Formula, Case, Theory, Remark, Result
a-InGaO (In:Ga = 1:2), "O atom (of a hydroxyl; neighbours Ga at 1.96 Å (which has 5 O), In at 2.18 Å (6 O), In at 2.60 Å (4 O); H at 0.979 Å; 0.98 Å from the defect) at interstitial H (charge -1; as a hydroxyl; nearest metals Ga at 2.5 Å, In at 2.7 Å, Ga at 3.1 Å, In at 3.2 Å and Ga at 3.2 Å)", LAK on r2SCAN geometries, "such values missed their lab check; a learned potential made the glass; the structure isn't a minimum in HSE06; metals trap two of the electrons, and in HSE06 such forms are almost never as stable as charge +1; includes a lasting rearrangement of the glass", electric quadrupole coupling constant C_Q of the O-17 nucleus -6.29 MHz; electric-field-gradient (EFG) asymmetry η 0.77
amorphous In-Ga-Zn oxide (In:Ga:Zn = 1:4:1), "O atom (bonded to 3 Ga; 3.09 Å from the defect) at an O vacancy (charge 0; the missing O was bonded to 1 In, 1 Ga and 1 Zn; nearest metals Ga at 1.5 Å, In at 1.6 Å, Zn at 2.2 Å, Ga at 3.3 Å and Ga at 3.6 Å)", r2SCAN, such values missed their lab check; a learned potential made the glass, electric quadrupole coupling constant C_Q of the O-17 nucleus 5.46 MHz; electric-field-gradient (EFG) asymmetry η 0.25
amorphous 2:3:1 indium-gallium-zinc oxide, "O atom (bonded to 4 In; 3.87 Å from the defect) at an O vacancy (charge +2; the missing O was bonded to 2 In, 1 Ga and 1 Zn; nearest metals In at 2.0 Å, Zn at 2.0 Å, In at 2.4 Å, Ga at 2.6 Å and Ga at 3.6 Å)", HSE06 on r2SCAN geometries, "such values missed their lab check; a learned potential made the glass; the sign means little, as η is near 1", electric quadrupole coupling constant C_Q of the O-17 nucleus -1.92 MHz
a-InGaO (In:Ga = 1:5), "O atom (bonded to 3 Ga; 3.63 Å from the defect) at interstitial H (charge -1; as a hydroxyl; nearest metals Ga at 2.3 Å, Ga at 2.5 Å, Ga at 2.6 Å, Ga at 2.7 Å and Ga at 2.7 Å)", r2SCAN, "such values missed their lab check; a learned potential made the glass; metals trap two of the electrons, and in HSE06 such forms are almost never as stable as charge +1; includes a lasting rearrangement of the glass", electric quadrupole coupling constant C_Q of the O-17 nucleus 7.01 MHz; electric-field-gradient (EFG) asymmetry η 0.15
amorphous In-Ga oxide (In:Ga = 2:1), "O atom (bonded to 2 In and 1 Ga at 1.85 to 2.12 Å), defect-free, quenched sample 5", r2SCAN, such values missed their lab check; a learned potential made the glass, electric quadrupole coupling constant C_Q of the O-17 nucleus 5.56 MHz; electric-field-gradient (EFG) asymmetry η 0.22
Ga2O3 with an amorphous structure, "O atom (bonded to 3 Ga; 2.43 Å from the defect) at an O vacancy with one H 2.1 Å away (charge -1; as H on metal; the missing O was bonded to 3 Ga; the metals nearest to the vacant site are Ga at 1.4 Å, Ga at 1.6 Å, Ga at 2.2 Å, Ga at 3.2 Å and Ga at 3.6 Å)", r2SCAN, such values missed their lab check; a learned potential made the glass; metals trap two of the electrons, electric quadrupole coupling constant C_Q of the O-17 nucleus 5.10 MHz; electric-field-gradient (EFG) asymmetry η 0.59
a-GaZnO (Ga:Zn = 1:1), "O atom (bonded to 2 Ga and 1 Zn; to 3 Ga and 1 Zn without the defect; 2.84 Å from the defect) at interstitial H (charge -1; as a hydroxyl; nearest metals Ga at 2.5 Å, Zn at 2.6 Å, Zn at 2.7 Å, Ga at 2.7 Å and Ga at 3.6 Å)", r2SCAN, such values missed their lab check; a learned potential made the glass; metals trap two of the electrons; includes a lasting rearrangement of the glass, electric quadrupole coupling constant C_Q of the O-17 nucleus 5.00 MHz; electric-field-gradient (EFG) asymmetry η 0.64
amorphous In-Ga-Zn oxide (In:Ga:Zn = 1:3:6), "O atom (bonded to 1 Ga and 2 Zn; 3.41 Å from the defect) at an O vacancy (charge +2; the missing O was bonded to 4 Zn; nearest metals Zn at 2.1 Å, Zn at 2.6 Å, Zn at 2.8 Å, Zn at 2.9 Å and Ga at 3.5 Å)", r2SCAN, such values missed their lab check; a learned potential made the glass, electric quadrupole coupling constant C_Q of the O-17 nucleus 4.94 MHz; electric-field-gradient (EFG) asymmetry η 0.19
amorphous 3:1:1 indium-gallium-zinc oxide, "O atom (of a hydroxyl; neighbours In at 2.10 Å (which has 6 O), In at 2.11 Å (5 O), In at 2.25 Å (6 O); H at 0.991 Å; 0.99 Å from the defect) at interstitial H (charge +1; as a hydroxyl; nearest metals In at 2.3 Å, In at 2.6 Å, In at 2.7 Å, In at 2.9 Å and In at 3.3 Å)", LAK on r2SCAN geometries, such values missed their lab check; a learned potential made the glass; includes a lasting rearrangement of the glass, electric quadrupole coupling constant C_Q of the O-17 nucleus -5.11 MHz; electric-field-gradient (EFG) asymmetry η 0.26
amorphous 10:1:1 indium-gallium-zinc oxide, "O atom (bonded to 3 In and 1 Zn; 3.21 Å from the defect) at interstitial H (charge -1; as a hydroxyl; nearest metals In at 2.3 Å, Zn at 2.4 Å, In at 2.5 Å, In at 2.7 Å and In at 2.9 Å)", r2SCAN, "such values missed their lab check; a learned potential made the glass; it may ionize in a larger cell; metals trap two of the electrons, and in HSE06 such forms are almost never as stable as charge +1; includes a lasting rearrangement of the glass; the sign means little, as η is near 1", electric quadrupole coupling constant C_Q of the O-17 nucleus -2.97 MHz; electric-field-gradient (EFG) asymmetry η 1
amorphous In-Zn oxide (In:Zn = 1:5), "O atom (bonded to 1 In and 3 Zn; to 4 Zn without the defect; 1.91 Å from the defect) at interstitial H (charge -1; as a hydroxyl; nearest metals Zn at 2.3 Å, Zn at 2.3 Å, Zn at 2.6 Å, In at 2.6 Å and In at 2.6 Å)", HSE06 on r2SCAN geometries, "such values missed their lab check; a learned potential made the glass; metals trap two of the electrons, and in HSE06 such forms are almost never as stable as charge +1", electric quadrupole coupling constant C_Q of the O-17 nucleus -2.31 MHz
amorphous 3:2:1 indium-gallium-zinc oxide, "O atom (bonded to 1 In and 2 Ga at 1.84 to 2.23 Å), defect-free, quenched sample 4", r2SCAN, such values missed their lab check; a learned potential made the glass, electric quadrupole coupling constant C_Q of the O-17 nucleus 4.11 MHz; electric-field-gradient (EFG) asymmetry η 0.20